Q: What does r2SCAN give for Sb substituting for the Si atom at a dangling-bond site (three C back bonds) near the interface between SiO2 and the polar faces of 4H-SiC (0.8 Å into the 4H-SiC from its (0001) silicon-face interface with SiO2 (interface 1)) (remark: one site in one model; the same calculation in HSE06 missed its lab check)?
A: The ε(+1/0) − E_VBM, 4H-SiC is 0.02 eV.